Pd$_{5}$S in C2/m, #12
functional: hybrid DFT (HSE06)
remark: without LO-TO splitting
highest zone-center phonon frequency: 381 cm⁻¹

RuMo$_{5}$Cu$_{2}$ in P$\bar{6}$m2, #187
functional: PET-OMat-S (machine-learned potential)
remark: without LO-TO splitting
highest zone-center phonon frequency: 246 cm⁻¹

NaCdPbSb in F-43m
functional: DFT (PBEsol)
remark: without LO-TO splitting
highest zone-center phonon frequency: 138 cm⁻¹

CaFeNiSi2 in I-4m2
functional: MACE-MPA-0 (machine-learned potential)
remark: without LO-TO splitting
highest zone-center phonon frequency: 330 cm⁻¹